## clean Cu$_{2}$O(111) slab, surface Cu atom (bonded to O, and to F of the adsorbate; 0.7 Å below the adsorbate-free surface's top heavy atom) beside reacted HF (split into F (on Cu) and H (on O)), surface coverage 0.81 nm⁻²
PBEsol ΔSCF on r2SCAN+rVV10 geometries results
remark: its lab check passed, but had no case like this; another termination may be more stable; the surface is metastable, as it has a lower form; includes a rearrangement of the slab; other products may be lower; less sure for a transition metal in a compound
XPS chemical shift of Cu 2p3/2 from the substrate component: -0.02 eV